DFT results

[PBE0-D3(BJ)/SMD//B3LYP-D4] the aqueous cleavage of the W-O bond of WO2(OH)-OWO2OH (a cluster model of WO3) by Cl⁻, 3 further explicit waters, etchant at 1 mol/L, a path on which the metal first binds the new group (remark: this method missed its lab check; the change with temperature is unreliable; rough, as its top isn't a saddle; the metal has fewer neighbors than in many solids, so may react far more easily than its film; the metal may hold too few waters; ωB97M-V's barriers on metals are below measured ones; forms with a further bridge, which can be much lower, were left out): log10(k_Eyring/s⁻¹) per bond at 80 °C with 1 mol/L etchant = 6.1
[r2SCAN-D4/SMD//B3LYP-D4] breaking of the Ge-H bond of GeH₃-H by HF₂⁻ ions accompanied by NH₄⁺ in aqueous solution, direct reaction with 1 M pre-associated etchant without forming an adduct, 3 extra explicit solvent waters (remark: this method missed its lab check; the change with temperature is unreliable; ωB97M-V's barriers for Ge and SiGe are far above those from measured etch rates): common logarithm of the transition-state theory (TST) rate per bond per second with 1 molar pre-associated etchant at 80 °C = -5.3
[LC-ωPBE-D3(BJ)/SMD//B3LYP-D4] aqueous cleavage of the Si-C bond of Si(OH)2F-CH2SiH3 (a cluster model of SiC or SiCO) by water (helped by NH3), 1 M etchant, 3 more waters treated explicitly, associative channel (remark: this method missed its lab check; the change with temperature is unreliable): log10(k_Eyring/s⁻¹) per bond at 80 °C with 1 mol/L etchant = -9.1
[r2SCAN-D4/SMD//B3LYP-D4] SiH(GeH₃)₂-H + NH₂O⁻ (aqueous Si-H cleavage, SiGe cluster model), 1 M etchant, 3 more waters treated explicitly, associative channel (remark: this method missed its lab check; the change with temperature is unreliable): log10(k_Eyring/s⁻¹) per bond at 80 °C with 1 mol/L etchant = 1.8
[PBE0-D3(BJ)/SMD//B3LYP-D4] the aqueous cleavage of the Si-O bond of SiF2-O in the ring SiF2O(SiH2O) (a cluster model of strained SiO2) by HF with H3O⁺, 3 further explicit waters, etchant at 1 mol/L, its parts already together, associative path (remark: this method missed its lab check; the change with temperature is unreliable; rough, as its top isn't a saddle): common logarithm of the transition-state theory (TST) rate per bond per second with 1 molar pre-associated etchant at 80 °C = 5.6
[r2SCAN-D4/SMD//B3LYP-D4] breaking of the Sc-O bond in a cluster model of Sc₂O₃, ScF₂(H₂O)-OSc(OH)₂(H₂O), on reaction with HF in the aqueous phase, explicit solvation by 3 further H2O, 1 mol dm⁻³ etchant, mechanism in which the metal first coordinates the new ligand (remark: this method missed its lab check; the change with temperature is unreliable; the metal has fewer neighbors than in many solids, so may react far more easily than its film; the metal may hold too few waters; ωB97M-V's barriers on metals are below measured ones; forms with a further bridge, which can be much lower, were left out): log10(k_Eyring/s⁻¹) per bond at 80 °C with 1 mol/L etchant = 7.1
[ωB97M-V/C-PCM//B3LYP-D4] acid hydrolysis of the Al–N bond in the AlN cluster model Al(OH)₂(H₂O)-NH₂ by aqueous H₃O⁺, 3 extra explicit H2O, [etchant] = 1 M, hydrolysis pathway (remark: this method missed its lab check; the change with temperature is unreliable; the metal has fewer neighbors than in many solids, so may react far more easily than its film; the metal may hold too few waters; ωB97M-V's barriers on metals are below measured ones): log10(k_Eyring/s⁻¹) per bond at 80 °C with 1 mol/L etchant = 7.4, log10(k_Eyring/s⁻¹) per bond at 160 °C with 1 mol/L etchant = 6.9
[LC-ωPBE-D3(BJ)/SMD//B3LYP-D4] acid hydrolysis of the Ge–O bond in the GeO₂ cluster model Ge(OGeH₃)(OH)₂-OGeH₃ by aqueous H₃O⁺, 1 M etchant, 3 more waters treated explicitly, associative channel (remark: this method missed its lab check; the change with temperature is unreliable; probably too high, as the hydronium must stay beside the bond): log10(k_Eyring/s⁻¹) per bond at 80 °C with 1 mol/L etchant = 3.3, log10(k_Eyring/s⁻¹) per bond at 160 °C with 1 mol/L etchant = 3.0
[ωB97M-V/C-PCM//B3LYP-D4] NH₃-facilitated water attack on cluster-modeled SiGe (Si(OH)₃-GeH₃) with Si-Ge bond rupture in an aqueous medium, 1 M etchant, 3 more waters treated explicitly, associative channel (remark: this method missed its lab check; the change with temperature is unreliable; ωB97M-V's barriers for Ge and SiGe are far above those from measured etch rates): log10(k_Eyring/s⁻¹) per bond at 80 °C with 1 mol/L etchant = 2.5
[PBE0-D3(BJ)/SMD//B3LYP-D4] NH₃-promoted aqueous hydrolysis of SiH₃-H at the Si-H bond, 1 M etchant, 3 more waters treated explicitly, associative channel (remark: this method missed its lab check; the change with temperature is unreliable; rough, as its top isn't a saddle): log10(k_Eyring/s⁻¹) per bond at 80 °C with 1 mol/L etchant = -1.5
[r2SCAN-D4/SMD//B3LYP-D4] Ge–O bond cleavage in Ge(SiH₃)₃-OH (a cluster model of SiGe) by HF together with H₃O⁺ in aqueous solution, 3 additional explicit water molecules, 1 M preassociated etchant, associative pathway (remark: this method missed its lab check; the change with temperature is unreliable; rough, as its top isn't a saddle): common logarithm of the transition-state theory (TST) rate per bond per second with 1 molar pre-associated etchant at 80 °C = 5.6
[LC-ωPBE-D3(BJ)/SMD//B3LYP-D4] Sc–O bond cleavage in Sc(OH)F(H₂O)-OSc(OH)₂(H₂O) (a cluster model of Sc₂O₃) by H₂O₂ in aqueous solution with the reagent's O–O bond left intact, explicit solvation by 3 further H2O, 1 mol dm⁻³ etchant, mechanism in which the metal first coordinates the new ligand (remark: this method missed its lab check; the change with temperature is unreliable; the metal has fewer neighbors than in many solids, so may react far more easily than its film; the metal may hold too few waters; ωB97M-V's barriers on metals are below measured ones; forms with a further bridge, which can be much lower, were left out): log10(k_Eyring/s⁻¹) per bond at 80 °C with 1 mol/L etchant = 6.5